Simulation summary

## BiSbS₂Te (Cm)
mBJ results
conduction-band effective mass: 0.20 m0

## ZrTe2O8 (P-3m1)
PBE+D3(BJ) results
conduction-band effective mass: 0.59 m0

## ordered Ga₀.₈Al₀.₂As₀.₄P₀.₄Sb₀.₂ (Cm)
PBEsol results
conduction-band effective mass: 0.07 m0

## ordered Sn₀.₅Si₀.₂₅Ge₀.₂₅O₂ (P1)
PBEsol results
conduction-band effective mass: 0.43 m0

## ordered ScAl₀.₂₅Ga₀.₇₅O₃ (R3)
PBEsol results
conduction-band effective mass: 0.53 m0

## BiSb₃Se₂Te₄ (Pm)
TASK results
conduction-band effective mass: 0.20 m0

## InS (P63/mmc), sheet, 3 layers
rev-vdW-DF2 results
conduction-band effective mass: 0.20 m0

## SnSiGeO₆ (P1)
r²SCAN results
conduction-band effective mass: 0.48 m0

## Mo₃Se₂STe₃, isolated sheet
PBEsol results
remark: doubtful
conduction-band effective mass: 0.65 m0

## GeSn₂N₄ (I4̄2d)
GLLB-SC results
conduction-band effective mass: 0.13 m0

## Cs4Sn3PbF12 (Im-3m)
PBEsol results
conduction-band effective mass: 0.34 m0

## Zn₆Se₂STe₃ (P31m)
WC results
conduction-band effective mass: 0.12 m0

## HfSnZr₂O₈, isolated sheet
optB88-vdW results
conduction-band effective mass: 0.38 m0

## HfPtS₂Se₂ (Pm), isolated sheet, number of layers: 1
optB88-vdW results
conduction-band effective mass: 0.41 m0

## ordered Hf₀.₂₅Zr₀.₇₅SnS₄ (P2/m)
r²SCAN results
conduction-band effective mass: 0.26 m0

## ZnCdHg2I8 (I-42m)
LDA results
conduction-band effective mass: 0.18 m0